DFT results

| compound | system | functional | remark | result |
|---|---|---|---|---|
| amorphous InGaZnO4 | interstitial Au | HSE06 | this method missed its lab check; a learned potential made the glass; often inside a band | σ of the vertical level E − EV over sites, q = +2 → +3 0.36 eV |
| a-Si36.36N18.18O45.45 (at.%) | cobalt in an interstitial position, site average | HSE06 | this method missed its lab check in oxides; a learned potential made the glass; HSE06 spreads holes too much in silica; only 3 of 6 sites gave a value | vertical charge transition level above the VBM, charge +1 to 0 4.95 eV; +1 → 0 charge transition level below the conduction band bottom, atoms fixed in the relaxed structure of charge state +1 0.49 eV |
| a-(Al2O3)0.575(GeO2)0.425 | - | r2SCAN+rVV10 | a learned potential made the glass | cv (harmonic, 100 K) 0.210 J/g·K; cv (harmonic, 150 K) 0.354 J/g·K; cv (harmonic, 200 K) 0.479 J/g·K; cv (harmonic, 250 K) 0.581 J/g·K; cv (harmonic, 300 K) 0.662 J/g·K; cv (harmonic, 400 K) 0.774 J/g·K |
| a-Ge12Sb22Se13S53 (at.%) | - | r2SCAN+rVV10 | a learned potential made the glass | cv (harmonic, 100 K) 0.236 J/g·K; cv (harmonic, 150 K) 0.296 J/g·K; cv (harmonic, 200 K) 0.330 J/g·K; cv (harmonic, 250 K) 0.351 J/g·K; cv (harmonic, 300 K) 0.363 J/g·K; cv (harmonic, 400 K) 0.377 J/g·K |